DFT results

Calculations on a Zn atom (bonded to 4 O; 3.48 Å from the defect) at interstitial H (charge +1; as a hydroxyl; nearest metals Zn at 2.3 Å, Ga at 2.3 Å, Zn at 2.8 Å, Ga at 2.9 Å and Ga at 3.0 Å) in a-In–Ga–Zn–O with cation ratio In:Ga:Zn = 1:3:2 with r2SCAN meta-GGA (remark: such values missed their lab check; a learned potential made the glass; includes a lasting rearrangement of the glass) yield a quadrupole coupling C_Q of ⁶⁷Zn of -25.7 MHz and a field-gradient asymmetry η of 0.34. With r2SCAN meta-GGA, we obtain for a Zn atom (bonded to 3 O at 1.82 to 1.96 Å) in amorphous Ga-Zn oxide (Ga:Zn = 1:5) (defect-free, quenched sample 7) (remark: such values missed their lab check; a learned potential made the glass) a quadrupole coupling C_Q of ⁶⁷Zn of 54.8 MHz and a field-gradient asymmetry η of 0.63. Calculations on a Zn atom (bonded to 4 O; 3.65 Å from the defect) at interstitial H (charge -1; as H on metal; nearest metals In at 1.8 Å, Zn at 2.5 Å, Zn at 2.6 Å, Zn at 2.7 Å and Zn at 3.2 Å) in amorphous In-Zn oxide (In:Zn = 1:3) with LAK on r2SCAN geometries (remark: such values missed their lab check; a learned potential made the glass; usually not the lowest form at this charge) yield a quadrupole coupling C_Q of ⁶⁷Zn of -16.7 MHz. With HSE06 on r2SCAN geometries, we obtain for a Zn atom (bonded to 4 O; 3.41 Å from the defect) at interstitial H (charge -1; as H on metal; nearest metals Zn at 1.7 Å, In at 2.0 Å, Zn at 2.7 Å, In at 2.8 Å and Zn at 2.9 Å) in In-Zn-O in the amorphous phase (In:Zn at. ratio 1:2) (remark: such values missed their lab check; a learned potential made the glass; usually not the lowest form at this charge; includes a lasting rearrangement of the glass) a quadrupole coupling C_Q of ⁶⁷Zn of -24.1 MHz. Calculations on a Zn atom (bonded to 4 O at 1.99 to 2.04 Å) in In-Zn-O in the amorphous phase (In:Zn at. ratio 1:5) (defect-free, quenched sample 6) with HSE06 on r2SCAN geometries (remark: such values missed their lab check; a learned potential made the glass) yield a quadrupole coupling C_Q of ⁶⁷Zn of -13.3 MHz. Calculations on a Zn atom (bonded to 5 O at 2.00 to 2.13 Å) in amorphous Ga-Zn oxide (Ga:Zn = 1:1) (defect-free, quenched sample 5) with r2SCAN meta-GGA (remark: such values missed their lab check; a learned potential made the glass) yield a quadrupole coupling C_Q of ⁶⁷Zn of 24.9 MHz and a field-gradient asymmetry η of 0.46. With r2SCAN meta-GGA, we obtain for a Zn atom (bonded to 3 O at 1.84 to 1.90 Å) in a-In–Ga–Zn–O with cation ratio In:Ga:Zn = 1:3:6 (defect-free, quenched sample 7) (remark: such values missed their lab check; a learned potential made the glass) a quadrupole coupling C_Q of ⁶⁷Zn of 60.0 MHz and a field-gradient asymmetry η of 0.19. With LAK on r2SCAN geometries, we obtain for a Zn atom (bonded to 4 O; 3.91 Å from the defect) at an O vacancy holding one H (charge +1; as H on metal; the missing O was bonded to 2 Ga and 1 Zn; nearest metals Ga at 2.1 Å, Zn at 2.4 Å, Ga at 2.5 Å, Ga at 2.6 Å and Zn at 3.2 Å) in Ga-Zn-O in the amorphous phase (Ga:Zn at. ratio 2:1) (remark: such values missed their lab check; a learned potential made the glass) a quadrupole coupling C_Q of ⁶⁷Zn of 23.9 MHz. With LAK on r2SCAN geometries, we obtain for a Zn atom (bonded to 4 O; 3.00 Å from the defect) at interstitial H (charge -1; as a hydroxyl; nearest metals Zn at 2.5 Å, Zn at 2.6 Å, Ga at 2.6 Å, Zn at 2.7 Å and Zn at 3.0 Å) in amorphous In-Ga-Zn oxide (In:Ga:Zn = 5:1:6) (remark: such values missed their lab check; a learned potential made the glass; it may ionize in a larger cell; metals trap two of the electrons, and in HSE06 such forms are almost never as stable as charge +1; includes a lasting rearrangement of the glass) a quadrupole coupling C_Q of ⁶⁷Zn of 21.6 MHz. Calculations on a Zn atom (bonded to 4 O; 3.33 Å from the defect) at an O vacancy holding one H (charge -1; as H on metal; the missing O was bonded to 3 In and 1 Ga; nearest metals In at 2.0 Å, Ga at 2.1 Å, In at 2.2 Å, In at 2.2 Å and Zn at 3.3 Å) in a-In–Ga–Zn–O with cation ratio In:Ga:Zn = 3:1:2 with HSE06 on r2SCAN geometries (remark: such values missed their lab check; a learned potential made the glass; it may ionize in a larger cell; metals trap two of the electrons, and in HSE06 such forms are almost never as stable as charge +1) yield a quadrupole coupling C_Q of ⁶⁷Zn of 15.7 MHz. Calculations on a Zn atom (bonded to 4 O; 3.85 Å from the defect) at interstitial H (charge -1; as H on metal; nearest metals Zn at 1.7 Å, In at 1.9 Å, Zn at 2.8 Å, Zn at 3.0 Å and Zn at 3.4 Å) in In-Zn-O in the amorphous phase (In:Zn at. ratio 2:1) with r2SCAN meta-GGA (remark: such values missed their lab check; a learned potential made the glass; usually not the lowest form at this charge; includes a lasting rearrangement of the glass) yield a quadrupole coupling C_Q of ⁶⁷Zn of 25.9 MHz and a field-gradient asymmetry η of 0.88. With r2SCAN meta-GGA, we obtain for a Zn atom (with a share of the trapped electrons; neighbours O at 1.97, 2.11 and 2.15 Å; nearest metal Ga at 2.58 Å; 1.71 Å from the defect) at an O vacancy holding one H (charge -1; as H on metal; the missing O was bonded to 1 In, 1 Ga and 1 Zn; nearest metals Ga at 1.6 Å, Zn at 1.7 Å, In at 2.5 Å, Zn at 3.2 Å and Ga at 3.2 Å) in amorphous In-Ga-Zn oxide (In:Ga:Zn = 1:2:1) (remark: such values missed their lab check; a learned potential made the glass; metals trap two of the electrons, and in HSE06 such forms are almost never as stable as charge +1) a quadrupole coupling C_Q of ⁶⁷Zn of 17.4 MHz and a field-gradient asymmetry η of 0.47.